Simulation summary

At the B3LYP-D4/C-PCM with 12 explicit outer waters level, [Ge(C2H4O2)(OH)3]⁻(aq) (trigonal bipyramidal, singlet, ligand bound by 2 alcohol O; ligand, in any protonation state: ethylene glycol) shows a mean Ge–O(alcohol) bond length of 1.867 Å, an average germanium–hydroxide bond distance of 1.846 Å, a number of H-bonds donated to outer-shell waters of 3 and a number of hydrogen bonds accepted from outer-sphere water molecules of 9.